{"formula": "amorphous InGaZnO4 of low density (5.24 g/cm³)", "case": "Zn atom (bonded to 4 O at 1.92 to 2.09 Å), defect-free, quenched sample 3", "xc": "r2SCAN meta-GGA", "remark": "such values missed their lab check; a learned potential made the glass", "C_Q(⁶⁷Zn) [MHz]": -20.9, "electric field gradient asymmetry parameter": 0.86}